With r2SCAN, we obtain for Ti3IrO in Cmcm a calculated density of 8.71 g cm⁻³, an energy relative to competing phases of 0 meV per atom, an E_coh of 6.40 eV/atom and a total DOS at the Fermi energy of 0.66 per eV per atom.